| formula | space group | theory | result | experimental value |
|---|---|---|---|---|
| SrYAlSe₄ | P2₁/m | DFT-HSE06 | calculated lowest direct bandgap 2.32 eV; calculated band gap including spin-orbit coupling 2.01 eV | - |
| CsRbOsO₄ | I-4 | DFT-HSE06 | calculated lowest direct bandgap 3.06 eV; calculated band gap including spin-orbit coupling 2.83 eV; calculated direct gap E_g,dir with spin-orbit coupling included 2.93 eV | - |
| Na₂CaPbO₄ | P2/m | DFT-HSE06 | calculated lowest direct bandgap 2.64 eV; calculated band gap including spin-orbit coupling 2.47 eV; calculated direct gap E_g,dir with spin-orbit coupling included 2.64 eV | - |
| Ag₂TiF₆ | P-31m | DFT-r2SCAN | calculated lowest direct bandgap 3.03 eV | - |
| PuBr₄ | C2/m | DFT-HSE06 | calculated lowest direct bandgap 1.45 eV | - |
| BaSnSi₂O₆ | Cmcm | DFT-HSE06 | calculated lowest direct bandgap 4.99 eV; calculated band gap including spin-orbit coupling 4.63 eV; calculated direct gap E_g,dir with spin-orbit coupling included 4.96 eV | - |
| KNp(AsO4)2 | C2/m | DFT-r2SCAN | calculated lowest direct bandgap 1.03 eV; calculated band gap including spin-orbit coupling 0.83 eV | - |
| MnVO4 | Pc | r2SCAN+U | calculated lowest direct bandgap 0.71 eV | - |
| Zn3Sb4O6F6 | I-43m | DFT-HSE06 | calculated lowest direct bandgap 4.56 eV; calculated band gap including spin-orbit coupling 4.48 eV; calculated direct gap E_g,dir with spin-orbit coupling included 4.48 eV | - |
| AgGaGeS₄ | P1 | DFT-HSE06 | calculated lowest direct bandgap 2.65 eV; calculated band gap including spin-orbit coupling 2.64 eV | AgGaGeS4 (Fdd2): band gap = 2.8 eV, band gap = 2.95 eV |
| Mg(SCN)₂·4H₂O | P2₁/c | DFT-HSE06 | calculated lowest direct bandgap 5.39 eV; calculated band gap including spin-orbit coupling 5.39 eV | - |
| RbPb2VCl8 | P2/m | r2SCAN+U+rVV10 | calculated lowest direct bandgap 1.58 eV; calculated band gap including spin-orbit coupling 1.52 eV | - |
| K₃Hg₂Cl₂F₅ | I4/mmm | DFT-HSE06 | calculated lowest direct bandgap 4.10 eV; calculated band gap including spin-orbit coupling 2.93 eV; calculated direct gap E_g,dir with spin-orbit coupling included 4.03 eV | - |
| Lu₂O₂(O₂) | C2/m | DFT-HSE06 | calculated lowest direct bandgap 5.96 eV; calculated band gap including spin-orbit coupling 5.87 eV | - |
| Sr3In2(PO4)4 | P21/c | DFT-HSE06 | calculated lowest direct bandgap 5.90 eV; calculated band gap including spin-orbit coupling 5.90 eV | - |
| YMnAlS4 | Imma | DFT-r2SCAN | calculated lowest direct bandgap 0.74 eV | - |
| Rb₃LiPu₂S₆ | C2/m | DFT-HSE06 | calculated lowest direct bandgap 1.77 eV | - |
| Cu2NiSn3S8 | R-3m | DFT-HSE06 | calculated lowest direct bandgap 1.42 eV; calculated band gap including spin-orbit coupling 1.34 eV | - |
| NaClO₂·3H₂O | P-1 | DFT-HSE06 | calculated lowest direct bandgap 4.97 eV; calculated band gap including spin-orbit coupling 4.89 eV | - |
| K₂CaMgP₂ | Ibam | DFT-HSE06 | calculated lowest direct bandgap 2.59 eV; calculated band gap including spin-orbit coupling 2.31 eV | - |
| KPa₂O₅F | P4/mmm | DFT-HSE06 | calculated lowest direct bandgap 5.19 eV; calculated band gap including spin-orbit coupling 4.32 eV; calculated direct gap E_g,dir with spin-orbit coupling included 4.72 eV | - |
| AmS₂O₉ | P-1 | DFT-HSE06 | calculated lowest direct bandgap 2.77 eV | - |
| CoCr₂Se₄ | C2/m | DFT-HSE06 | calculated lowest direct bandgap 1.40 eV | - |
| LaAgOSe | P4/nmm | DFT-HSE06 | calculated lowest direct bandgap 2.17 eV; calculated band gap including spin-orbit coupling 2.08 eV | - |